DFT results

Q: What does r²SCAN give for IrRhTi2 (space group #123)?
A: The formation energy per atom is -0.87 eV per atom.

Q: What does r²SCAN give for ZrAuIn2 (space group P4/mmm)?
A: The mean atomic volume is 20.6 Å^3/atom.

Q: What does r²SCAN+rVV10 give for ZrCu2TeI4 (space group #79)?
A: The formation energy per atom is -0.51 eV per atom.

Q: What does r²SCAN+rVV10 give for HfSc2Se4 (space group #65)?
A: The mass density is 6.26 g/cm^3, the energy above the convex hull of competing phases is 21 meV atom⁻¹, the crystal binding energy relative to isolated atoms is 5.49 eV per atom and the electronic DOS g(E_F) is 0.45 per eV per atom.